Simulation summary

Q: What does vdW-DF-C09 give for orthorhombic MgCd$_2$Hg$_2$Te$_5$ (010) [No. 44] (9.2 Å thick layer) (remark: doubtful: it includes the strain energy of another functional's geometry)?
A: The surface energy per unit area is 0.4 J m⁻².

Q: What does DFT-HSE06 give for the (11-20) surface of Sr2PdGa3 [P-6m2] (8.7 Å film)?
A: The E$_{vac}$ − E$_F$ is 3.3 eV.

Q: What does PET-MAD-S 1.6 (machine-learned potential) give for trigonal Ag$_4$Zn$_4$InGa$_3$ [No. 156]?
A: The G$_{VRH}$ is 11.44 GPa, the Hill-averaged Young's modulus is 32.62 GPa, the C11 is 81.14 GPa, the C12 is 67.20 GPa, the C13 is 62.42 GPa and the C33 is 120.5 GPa.

Task: estimate the DFT-r2SCAN result for a neutral gallium vacancy (site 2 of 4) in rhombohedral Ga$_4$N$_3$P [No. 160] (supercell of 32 atoms).
Answer: average outward breathing displacement of the defect's nearest neighbours 0.169 Å and maximum atomic displacement in the host lattice 0.198 Å